DFT results

KLiBeF4 [P63], (10-10) surface, ending in F over 2 K, from the bulk band edges / HSE / EA: -0.11 eV
K(H2SO4)(HSO4) [P21/c], (001) surface, ending in H over O (out of KO2), half a plane of S2O2, 2 O, H, O, H, O, O, S, KO (out of KO2) and H, from the bulk band edges / HSE / valence band maximum below the vacuum level: 8.25 eV